Calculations on tetragonal AlNiSi (I4/mmm, No. 139) with r²SCAN yield a mass density of 4.58 g/cm³, a ΔE vs. competing phases of 103 meV per atom, an atomization energy per atom of 4.73 eV per atom and a N(EF) of 0.25 per eV per atom.
Calculations on monoclinic AgTmF4 (P21/m, No. 11) with r²SCAN yield a mass density of 7.78 g/cm³ and a ΔE vs. competing phases of 4 meV per atom.
Calculations on Mn5Co3Sb4 (R3m) with r²SCAN yield a mass density of 7.60 g/cm³, a ΔE vs. competing phases of 42 meV per atom, an atomization energy per atom of 3.53 eV per atom and a N(EF) of 0.36 per eV per atom.
With r²SCAN, we obtain for tetragonal Ni4SrSi4 (I4/m, No. 87) a mass density of 5.40 g/cm³, a ΔE vs. competing phases of 4 meV per atom, an atomization energy per atom of 4.87 eV per atom and a N(EF) of 0.15 per eV per atom.
Calculations on LiTaN2 (R-3m) with r²SCAN yield a mass density of 8.61 g/cm³, a ΔE vs. competing phases of 47 meV per atom and an atomization energy per atom of 6.01 eV per atom.
With r²SCAN+rVV10, we obtain for hexagonal EuLiP (P63/mmc, No. 194) a mass density of 5.18 g/cm³, a ΔE vs. competing phases of 5 meV per atom, an atomization energy per atom of 3.70 eV per atom and a N(EF) of 0.23 per eV per atom.
Calculations on Nd3CoNi2Ga3 (P-6) with GGA-PBE yield a mass density of 7.87 g/cm³, a ΔE vs. competing phases of 27 meV per atom and a N(EF) of 0.72 per eV per atom.
Calculations on orthorhombic Re2TiEr2Si3 (Cmcm, No. 63) with r²SCAN yield a mass density of 10.45 g/cm³, a ΔE vs. competing phases of 224 meV per atom and a N(EF) of 0.41 per eV per atom.
With r²SCAN, we obtain for tetragonal Pa2O (I41/amd, No. 141) a mass density of 14.35 g/cm³, a ΔE vs. competing phases of 214 meV per atom, an atomization energy per atom of 6.90 eV per atom and a N(EF) of 1.36 per eV per atom.
In experiments on LuBO3 (phase not stated), the density is 6.9 g/cm³. Calculations on beta-LuBO3 with r²SCAN+U yield a mass density of 6.89 g/cm³ and a ΔE vs. competing phases of 13 meV per atom.
Calculations on monoclinic RbSbO2 (C2/c, No. 15) with r²SCAN+rVV10 yield a mass density of 4.92 g/cm³ and an atomization energy per atom of 4.01 eV per atom.
Calculations on triclinic Co2B2O5 (P-1, No. 2) with r²SCAN yield a mass density of 4.20 g/cm³ and a ΔE vs. competing phases of 56 meV per atom.
Calculations on tetragonal LiRb4Cl5 (P4/m, No. 83) with r²SCAN+rVV10 yield a mass density of 3.10 g/cm³, a ΔE vs. competing phases of 41 meV per atom and an atomization energy per atom of 3.36 eV per atom.
With GGA-PBE, we obtain for La4Mn3HfO12 (P-1) a mass density of 6.84 g/cm³, a ΔE vs. competing phases of 39 meV per atom and an atomization energy per atom of 6.44 eV per atom.
Calculations on tetragonal Cs4GeS4 (P42/nmc, No. 137) with GGA-PBE yield a mass density of 3.54 g/cm³, a ΔE vs. competing phases of -34 meV per atom and an atomization energy per atom of 3.16 eV per atom.
Calculations on monoclinic V2SCl3 (C2/c, No. 15) with r²SCAN+U+rVV10 yield a mass density of 3.37 g/cm³ and a ΔE vs. competing phases of 95 meV per atom.
With PBE+U, we obtain for monoclinic Fe2BiCsO5 (P2/c, No. 13) a mass density of 6.05 g/cm³.
Calculations on cubic BeLi2Si (F-43m, No. 216) with r²SCAN yield a mass density of 1.80 g/cm³, a ΔE vs. competing phases of 48 meV per atom and an atomization energy per atom of 3.08 eV per atom.
With GGA-PBE, we obtain for tetragonal Mo2CrO6 (P42/mnm, No. 136) a mass density of 5.86 g/cm³, an atomization energy per atom of 5.88 eV per atom and a N(EF) of 0.38 per eV per atom.
With HSEsol, we obtain for tetragonal Cu2SrAs2 (I4/mmm, No. 139) a mass density of 6.60 g/cm³ and a ΔE vs. competing phases of 6 meV per atom.
Experiment gives TiOF2 (cubic, Pm-3m) a density of 3.09 g/cm³ (X-ray diffraction). Calculations on hexagonal TiOF2 (P-6m2, No. 187) with r²SCAN yield a mass density of 2.79 g/cm³ and an atomization energy per atom of 5.86 eV per atom.
With r²SCAN+U, we obtain for rhombohedral ThCoBr6 (R-3, No. 148) a mass density of 5.07 g/cm³ and a ΔE vs. competing phases of 80 meV per atom.
Calculations on monoclinic Mn4CsAsTe3 (C2/m, No. 12) with r²SCAN+rVV10 yield a mass density of 4.54 g/cm³ and an atomization energy per atom of 3.48 eV per atom.
With r²SCAN, we obtain for Ba2Fe2OSe2F2 (I4/mmm) a mass density of 5.78 g/cm³.
With r²SCAN, we obtain for tetragonal ThSbSe (P4/nmm, No. 129) a mass density of 8.89 g/cm³ and a N(EF) of 0.43 per eV per atom.
Calculations on Sr4Co4O9 (P2/m) with r²SCAN+U yield a mass density of 4.97 g/cm³ and a ΔE vs. competing phases of 81 meV per atom.
With r²SCAN, we obtain for hexagonal ZnCsAs (P63/mmc, No. 194) a mass density of 4.92 g/cm³, a ΔE vs. competing phases of -71 meV per atom and an atomization energy per atom of 2.24 eV per atom.
With r²SCAN, we obtain for Li4Cu3S4 (P3m1) a mass density of 3.16 g/cm³, a ΔE vs. competing phases of 196 meV per atom, an atomization energy per atom of 3.46 eV per atom and a N(EF) of 0.38 per eV per atom.
Calculations on monoclinic Au2Ba3O6 (C2/m, No. 12) with r²SCAN+rVV10 yield a mass density of 7.78 g/cm³ and an atomization energy per atom of 4.73 eV per atom.
Calculations on rhombohedral Al2BaAs2O7 (R32, No. 155) with r²SCAN yield a mass density of 3.83 g/cm³, a ΔE vs. competing phases of -14 meV per atom and an atomization energy per atom of 5.45 eV per atom.
With r²SCAN, we obtain for rhombohedral CrTlSe2 (R-3m, No. 166) a mass density of 7.29 g/cm³, a ΔE vs. competing phases of 8 meV per atom, an atomization energy per atom of 3.37 eV per atom and a N(EF) of 0.11 per eV per atom.
With r²SCAN, we obtain for CaNiRh (Imma) a mass density of 6.87 g/cm³, a ΔE vs. competing phases of -47 meV per atom, an atomization energy per atom of 4.39 eV per atom and a N(EF) of 0.69 per eV per atom.